marcasite-type copper diselenide (010)/rhombohedral calcium hexafluoroplatinate (01-12) by r2SCAN+rVV10 (remark: this method failed a lab check: work of separation) -> work of separation 0.27 J/m2